Simulation summary

r2SCAN+rVV10 predicts that Ta3SeCl7 [P3m1] has a nearest neighbours (Ta–Cl) of 2.41 Å and a nearest neighbours (Ta–Se) of 2.51 Å. r²SCAN gives monoclinic Mg3Ti2TaN6 [C2/m] a nearest neighbours (Ti–N) of 2.05 Å, a nearest neighbours (Ta–N) of 2.10 Å and a nearest neighbours (Mg–N) of 2.17 Å. r²SCAN predicts that tetragonal LaPt3Sn [I4mm] has a nearest neighbours (Pt–Sn) of 2.58 Å and a nearest neighbours (La–Pt) of 3.07 Å. r²SCAN predicts that tetragonal BaCoIn6 [P4/mmm] has a nearest neighbours (In–In) of 2.79 Å, a nearest neighbours (Co–In) of 2.81 Å and a nearest neighbours (Ba–In) of 3.68 Å. r2SCAN+rVV10 gives monoclinic Rb2InP2S7 [C2/m] a nearest neighbours (P–S) of 1.98 Å, a nearest neighbours (In–S) of 2.55 Å and a nearest neighbours (Rb–S) of 3.33 Å. r²SCAN predicts that monoclinic La3CuSn3 [C2/m] has a nearest neighbours (Cu–Sn) of 2.70 Å, a nearest neighbours (Sn–Sn) of 3.05 Å and a nearest neighbours (La–Sn) of 3.26 Å. r²SCAN predicts that orthorhombic Mg4In3Bi [Pmma] has a nearest neighbours (Mg–In) of 3.13 Å and a nearest neighbours (Mg–Bi) of 3.21 Å. r2SCAN+U+rVV10 predicts that monoclinic LiTi2Br8 [C2/m] has a nearest neighbours (Ti–Br) of 2.34 Å and a nearest neighbours (Li–Br) of 2.71 Å. r²SCAN predicts that tetragonal VCr2Co5 [I4/mmm] has a nearest neighbours (Co–Co) of 2.49 Å, a nearest neighbours (V–Co) of 2.49 Å and a nearest neighbours (Cr–Cr) of 2.50 Å. r2SCAN+rVV10 gives hexagonal ZnBi [P63/mmc] a nearest neighbours (Zn–Zn) of 2.59 Å and a nearest neighbours (Zn–Bi) of 2.97 Å. r²SCAN predicts that rhombohedral Mg12RhZn6 [R-3] has a nearest neighbours (Rh–Zn) of 2.68 Å and a nearest neighbours (Mg–Zn) of 2.78 Å. r²SCAN predicts that rhombohedral Nb2Zn3Al [R-3m] has a nearest neighbours (Zn–Zn) of 2.50 Å, a nearest neighbours (Zn–Al) of 2.52 Å and a nearest neighbours (Nb–Al) of 2.93 Å. r²SCAN predicts that orthorhombic CaAuSn2 [Cmcm] has a nearest neighbours (Au–Sn) of 2.82 Å and a nearest neighbours (Ca–Au) of 3.14 Å. r²SCAN gives monoclinic Na5PbO5 [C2/m] a nearest neighbours (Pb–O) of 2.12 Å and a nearest neighbours (Na–O) of 2.23 Å. r²SCAN predicts that OsSbSe [P21/c] has a nearest neighbours (Os–Se) of 2.45 Å and a nearest neighbours (Os–Sb) of 2.64 Å. r²SCAN gives hexagonal Mg3Pt3CuZn2 [P-62m] a nearest neighbours (Mg–Cu) of 2.57 Å, a nearest neighbours (Mg–Zn) of 2.62 Å and a nearest neighbours (Pt–Cu) of 2.72 Å.